PBE run on PtNiSi (F-43m) finished: volume per atom = 14.3 Å3/atom
PBEsol run on L10 MnPd, +1.5% [100]/[001] shear strain finished: calculated band gap = 0.00 eV
rVV10 run on ordered Al0.5In0.5As (P-3m1, #164) finished: D_calc = 4.571 g/cm^3, mean distance to the closest neighbouring atom = 2.629 Å, unit-cell edge length a = 4.037 Å, cell parameter along the c axis = 15.01 Å, mean distance d_avg of the 4 nearest atoms from the In site = 2.892 Å
PBEsol run on ordered Ga0.8Al0.2N (R-3m, #166) finished: electron band mass = 0.26 m_e
r²SCAN run on Zr5Al2C3 (R-3m, #166), biaxial ε_∥ = +0.5%, (0001) plane finished: DOS near E_F (about ±0.2 eV) = 0.247 states/eV per atom
PBE+D3(BJ) run on Zr3TaTe8 (P2/m) finished: ΔH_f = -0.75 eV/atom
PBE run on TiCrS2 (P-3m1, #164) (remark: doubtful) finished: unit-cell edge length a = 3.438 Å, mean distance to the closest neighbouring atom = 2.477 Å
GW (G0W0@PBE) run on Li2CdZnP2 (R3m, #160), biaxial ε_∥ = +2%, (0001) plane finished: calculated smallest valence-to-conduction band gap at the same k-point = 1.444 eV
MACE-MPA-0+D3(BJ) (machine-learned potential) run on ordered CdSe0.5Te0.5 (P3m1, #156) finished: total-energy difference E − E_Pmc21 = 8.40 meV/atom
HSE06@PBE run on tetragonal SrHfO3 (I4/mcm, #140), P = 2.5 GPa finished: calculated band gap = 5.94 eV; vs measured: SrHfO3 (cubic perovskite, Pm-3m) at ambient pressure: band gap = 6.1 eV
PBEsol run on AgAuI2 (P3m1) finished: electron band mass = 0.07 m_e
PBE run on Mn2NiO3 (P-3m1, #164) finished: volume per atom = 10.3 Å3/atom
r2SCAN+rVV10 run on tetragonal YOCl (P4/nmm, #129) finished: electron band mass = 0.52 m_e
PBE+D3(BJ) run on NbMoSSe3 (P3m1, #156) finished: D_calc = 6.409 g/cm^3, mean distance to the closest neighbouring atom = 2.517 Å, unit-cell edge length a = 3.321 Å, cell parameter along the c axis = 12.42 Å, mean distance d_avg of the 6 nearest atoms from the Nb site = 2.522 Å
r²SCAN run on Ga2AlP2Sb (P3m1, #156) finished: Hill shear modulus = 45.37 GPa, polycrystalline Young's modulus (Hill) = 113.0 GPa, single-crystal elastic constant C11 = 140.3 GPa, single-crystal elastic constant C12 = 43.47 GPa, single-crystal elastic constant C13 = 34.54 GPa
PBEsol run on BaCaTi2O6 (Fm-3m, #225), biaxial ε_∥ = +1%, (110) plane finished: lowest ω_opt(Γ) (< 0 if imaginary) = -177.9 cm-1